DFT results

Within PBEsol, aluminum on the cadmium site (site 2 of 2) in monoclinic ordered Cd0.4Zn0.6Te [Cm] (sublattice concentration 1/6) is found to have a ΔE_sub of 1.11 eV.
Tin on the antimony site (6-fold site) in a sheet of ordered BiSbS1.5Se1.5 (sublattice concentration 1/12) was studied in r²SCAN (remark: doubtful: it includes the strain energy of another functional's geometry), where its ΔE_sub equals -0.11 eV.
Strontium on the gadolinium site in anti-Th3P4-type Gd4Sb3 (sublattice concentration 1/16) was studied in SevenNet-0 (machine-learned potential), where its ΔE_sub equals 0.20 eV.
Sc substituting for Nb (4-fold site) in gamma-Nb4N3 [I4/mmm] (1 in 20) was studied in r2SCAN+SOC (remark: doubtful: it includes the strain energy of another functional's geometry), where its ΔE_sub equals -0.73 eV.
Within PET-MAD-S 1.6+D3(BJ) (machine-learned potential), Ag substituting for Sr in antiperovskite Sr3SnO [Pm-3m] (1 in 24) is found to have a ΔE_sub of 2.22 eV.
Manganese on the iridium site in cubic NaMgIrH6 [F-43m] (sublattice concentration 1/4) was studied in r²SCAN, where its ΔE_sub equals 3.22 eV.
Within PBEsol, Ni substituting for Fe (8-fold site) in Fe5Si3 [P63/mcm] (1 in 20) is found to have a ΔE_sub of 0.04 eV.
Sodium on the zirconium site (12-fold site) in tetragonal Zr5Te4 [I4/m] (sublattice concentration 1/15) was studied in PET-OMat-S (machine-learned potential), where its ΔE_sub equals 1.80 eV.
Within mBEEF, Cd substituting for Au (site 1 of 2) in Au4Ag3Bi [Pmma] (1 in 16) (remark: doubtful: it includes the strain energy of another functional's geometry) is found to have a ΔE_sub of -0.21 eV.
C substituting for O in IrO2 [Pa-3] (1 in 16) was studied in SevenNet-0 (machine-learned potential), where its ΔE_sub equals 4.37 eV.
Molybdenum on the chromium site (site 1 of 2) in rhombohedral HfNb2Cr2N5 [R3m] (sublattice concentration 1/8) was studied in r²SCAN (remark: doubtful: the cells may differ in a second way, such as a distortion that only some of them made, so their differences needn't come from the stated change), where its ΔE_sub equals 0.22 eV.
Magnesium on the lithium site in monoclinic LiSb3O8 [P21/c] (sublattice concentration 1/4) was studied in HSE06 (remark: doubtful: it includes the strain energy of another functional's geometry), where its ΔE_sub equals -1.08 eV.
W substituting for Ti (next to 8 Ga and 4 Ti) in Ti3Ga5 [Pmmm] (1 in 12) was studied in r2SCAN+rVV10 (remark: doubtful: it includes the strain energy of another functional's geometry), where its ΔE_sub equals 1.34 eV.
Within BLYP, W substituting for Hf (8-fold site) in Hf5In3 [P63/mcm] (1 in 20) (remark: doubtful: it includes the strain energy of another functional's geometry) is found to have a ΔE_sub of 0.83 eV.
Within r²SCAN, manganese on the molybdenum site in tetragonal Ti4MoCu3 [P4/mmm] (sublattice concentration 1/4) (remark: doubtful) is found to have a ΔE_sub of 0.02 eV.
Within HSE06, arsenic on the phosphorus site (site 2 of 6) in monoclinic GaB2P3 [Cm] (sublattice concentration 1/12) (remark: doubtful: it includes the strain energy of another functional's geometry) is found to have a ΔE_sub of 0.49 eV.
Indium on the hafnium site in tetragonal BaHfN2 [P4/nmm] (sublattice concentration 1/8) was studied in SevenNet-l3i5 (machine-learned potential), where its ΔE_sub equals 4.84 eV.
Within SevenNet-0 (machine-learned potential), mercury on the gallium site in wurtzite GaAs [P63mc] (sublattice concentration 1/18) is found to have a ΔE_sub of 1.06 eV.
Rh substituting for Te in hexagonal GaTe [P63/mmc] (1 in 16) was studied in HSE06+D3(BJ) (remark: doubtful: it includes the strain energy of another functional's geometry), where its ΔE_sub equals 2.25 eV.
Within PBEsol, silver on the mercury site in cubic ordered Mg0.25Hg0.75Te [P-43m] (sublattice concentration 1/12) is found to have a ΔE_sub of 0.56 eV.
Within PBEsol, silicon on the indium site (next to 1 In and 3 S) in monoclinic ordered In0.75Ga0.25Se0.25S0.75 [Pm] (sublattice concentration 1/12) (remark: doubtful: it relaxed to a cell whose proportions differ from the given one's by over 8%) is found to have a ΔE_sub of 1.00 eV.
Within r²SCAN, Sb substituting for Mg in MgMoN2 [P63/mmc] (1 in 8) is found to have a ΔE_sub of 7.83 eV.
Within HSE06, vanadium on the aluminum site (11-fold site) in trigonal Pt2Al3 [P-3m1] (sublattice concentration 1/27) is found to have a ΔE_sub of 1.16 eV.
Silver on the indium site in tetragonal Ca2Zn2In [P4/mbm] (sublattice concentration 1/6) was studied in PBEsol (remark: doubtful), where its ΔE_sub equals 0.64 eV.
Gallium on the zinc site in monoclinic La2ZnPtO6 [C2/m] (sublattice concentration 1/4) was studied in WC (remark: doubtful: it includes the strain energy of another functional's geometry), where its ΔE_sub equals 0.31 eV.
Within PBEsol, calcium on the copper site in wurtzite-stannite Cu2CdSiS4 (sublattice concentration 1/8) is found to have a ΔE_sub of -1.08 eV.
Within r2SCAN+D3(BJ), mercury on the cadmium site (next to 3 S and 1 Te) in trigonal MgCd2STe2 [P3m1] (sublattice concentration 1/8) is found to have a ΔE_sub of 1.04 eV.
Ru substituting for Co (site 2 of 2) in Hf3Zr3Co4Si6 [Amm2] (1 in 12) was studied in PBEsol, where its ΔE_sub equals 0.13 eV.
Cesium on the potassium site in orthorhombic RbK2I3 [Immm] (sublattice concentration 1/10) was studied in r2SCAN+SOC (remark: doubtful: it includes the strain energy of another functional's geometry), where its ΔE_sub equals -0.07 eV.
Si substituting for Ga in FeNiGa2 [P4/mmm] (1 in 16) was studied in HSE06 (remark: doubtful: it includes the strain energy of another functional's geometry), where its ΔE_sub equals -0.14 eV.
Within TM, phosphorus on the sulfur site (next to 2 Cd and 2 Mg) in triclinic Mg3Cd3S2Te4 [P1] (sublattice concentration 1/6) (remark: doubtful: it includes the strain energy of another functional's geometry) is found to have a ΔE_sub of 2.52 eV.
Within r2SCAN+rVV10, germanium on the tin site in hexagonal Cu3Sn [P63/mmc] (sublattice concentration 1/6) (remark: doubtful: it includes the strain energy of another functional's geometry) is found to have a ΔE_sub of 0.15 eV.